DFT results

DFT (LDA) predicts that ZnSiN2 [P3m1] has a lowest optical phonon frequency at Γ (imaginary shown as negative) of 162.4 cm⁻¹.